Computed values

crystal & case & theory & remark & result \\
\hline
Ru(0001) surface covered by a quarter monolayer of oxygen on hcp sites in a (2×2) pattern & reaction Ru(dmbd)(CO)3 → Ru(dmbd)(CO)2* + CO* (Ru(dmbd)(CO)3 = tricarbonyl(2,3-dimethylbutadiene)ruthenium), 1.01 nm² periodic slab model & r²SCAN+rVV10 & not checked against measurements & energy of the adsorbed products relative to the separated reactants -3.82 eV \\
surface reaction CH₃OH_ads → CH₃O_ads + H_ads on NiSi(010) terminated by both Ni and Si atoms (axis convention b < a < c) & - & r²SCAN+rVV10//rev-vdW-DF2 & not checked against measurements & ΔE_rxn (species adsorbed separately) -1.08 eV \\
amorphous Ta₂O₅ surface with an OH density of 4.7 nm⁻² & reaction [C2H5O]* + MoCl5 → Cl* + [C2H5O]MoCl4 at a full inhibitor layer of ethanol (bound by EtOH + OH* → C2H5O* + H2O; 4.7 per nm²), 1.27 nm² periodic slab model & optB88-vdW//r²SCAN+rVV10 & not checked against measurements; one patch of a glass that a learned potential made; the slab has a lower form & overall energy change of reaction from isolated reactants to isolated products -0.07 eV \\
scission of surface-bound Al(CH₃)₂Cl into surface-bound Al(CH₃)Cl and CH₃ on the Al/Co termination of CoAl(110) & - & r²SCAN+rVV10//rev-vdW-DF2 & this method puts whole depositions too far uphill; the slab's lower magnetic state isn't used & ΔE_rxn (species adsorbed separately) -0.85 eV \\
surface reaction CH₂CHCHC_ads → CHCHCHC_ads + H_ads on TiN(100), N/Ti termination & - & RPBE//rev-vdW-DF2 & not checked against measurements & ΔE_rxn (species adsorbed separately) 0.88 eV \\
scission of surface-bound AlH(CH₃)F into surface-bound AlHF and CH₃ on the Al/Rh termination of RhAl(110) & - & r²SCAN+rVV10//rev-vdW-DF2 & this method puts whole depositions too far uphill; a bond is so stretched that an adsorbate may be little more than its pieces & ΔE_rxn (species adsorbed separately) 0.26 eV \\
MoSi₂(110) surface step Mo(OH)Cl₄(a) → MoOCl₄(a) + H(a) (tetragonal phase, Mo/Si-terminated) & - & RPBE//rev-vdW-DF2 & this method puts whole depositions too far uphill & ΔE_rxn (species adsorbed separately) 0.09 eV \\
reaction Mo((CH3)3CN)2(HN(CH3)2)(N(CH3)2)(NH)* → Mo((CH3)3CN)2(N(CH3)2)(NH)* + HN(CH3)2* on Mo/N-terminated β-Mo2N(001) & - & rev-vdW-DF2 & this method puts whole depositions too far uphill; the program warned about an electronic state & ΔE_rxn (species adsorbed separately) -1.72 eV \\